{"formula": "rutile GeO2", "sg": "P42/mnm", "case": "Pt on Ge's site, charge +1, spin 1/2, about D2h symmetry, nucleus: Ge with 6 O at 1.87 to 1.93 Å, 3.47 Å from the atom with the most spin, mean of 4 alike", "xc": "hybrid DFT (HSE06)", "germanium-73 quadrupole coupling constant (QCC) [MHz]": 18.8, "nuclear quadrupole coupling asymmetry η": 0.78, "atomic spin population (Voronoi partitioning) [electrons]": -0.001, "p-orbital spin population in the atom's PAW sphere [electrons]": -0.001}